{"compound": "VKBr3", "space_group": "P6_3/mmc", "method": "r2SCAN+U+rVV10", "current spin polarization along the optimal direction [%]": 0.0, "maximum altermagnetic spin splitting [eV]": 0.00, "average AM spin splitting [eV]": 0.000, "stabilization energy of the best altermagnetic state over the best non-altermagnetic state [meV per magnetic atom]": -1.1}
{"compound": "Ni2TlSe2", "space_group": "I4/mmm", "method": "r2SCAN", "current spin polarization along the optimal direction [%]": 0.0, "maximum altermagnetic spin splitting [eV]": 0.00, "average AM spin splitting [eV]": 0.000}
{"compound": "Ru2Sm2O7", "space_group": "Fd-3m", "method": "r2SCAN", "current spin polarization along the optimal direction [%]": 0.0, "maximum altermagnetic spin splitting [eV]": 0.00, "average AM spin splitting [eV]": 0.000, "stabilization energy of the best altermagnetic state over the best non-altermagnetic state [meV per magnetic atom]": 0.0}
{"compound": "ζ-diiron nitride", "method": "r2SCAN", "current spin polarization along the optimal direction [%]": 6, "maximum altermagnetic spin splitting [eV]": 0.80, "average AM spin splitting [eV]": 0.127, "stabilization energy of the best altermagnetic state over the best non-altermagnetic state [meV per magnetic atom]": 16.9}